First-principles data

1. aluminum nitride, substitutional Sb on the N site (Sb_N), charge +2, spin 1, about Cs symmetry, nucleus: Sb with 4 Al at 2.44 to 2.56 Å, part of the defect and with the most spin: HSE f-orbital spin population in the atom's PAW sphere 0.001 electrons